Within r2SCAN, Rb2AuF6 in C2/m is found to have an electron density-of-states effective mass of 7.4 m_e, an effective density of states in the conduction band at 300 K of 5.1e+20 cm^-3, a CB1–CB2 separation within the CBM spin channel of 0.06 eV, a density of states effective mass of holes of 20 m_e, an effective DOS N_v (T = 300 K) of 2.3e+21 cm^-3 and a separation of the two highest valence bands in the VBM spin channel of 1.31 eV. CsCaTmBr6 in P312 was studied in r²SCAN+rVV10, where its electron density-of-states effective mass equals 6.5 m_e, its effective density of states in the conduction band at 300 K equals 4.2e+20 cm^-3, its energy separation to the next conduction band equals 0.01 eV, its hole mass equals 5.5 m_e, its density of states effective mass of holes equals 12 m_e and its effective DOS N_v (T = 300 K) equals 1e+21 cm^-3.